B_i in an a-HfO2 stack with TiN(001) electrodes on both sides, interface #1, 1.3 Å from the electrode's outermost atomic layer, 8.6×10¹³/cm² | DFT-PBEsol (remark: one site in one model) | Bader electrons gained by the electrode from the defect 0.71 | net atomic charge of B from Bader analysis 1.01 e